First-principles data

Si_Zr–V_Zr defect complex in Zr₂Si (space group I4/mcm) was studied in DFT (PBEsol) (remark: the same calculation in r2SCAN missed its lab check on diffusion in compounds; its lowest form is Si vacancy plus 2 × Si on Zr's site), where its E_f,eff (300 °C, stoichiometric composition) equals 5.66 eV. Within a collision-limit estimate on ωB97M-V//PBE0-D3(BJ), the gas-phase reaction AlH(NMe2)2 → AlH(NMe2) + NMe2 (remark: not checked against measurements) is found to have a maximum possible log10 k∞ at 200 °C, k∞ in s⁻¹ of -23.3, a maximum possible log10 k∞ at 300 °C, k∞ in s⁻¹ of -15.8 and a maximum possible log10 k∞ at 400 °C, k∞ in s⁻¹ of -10.5.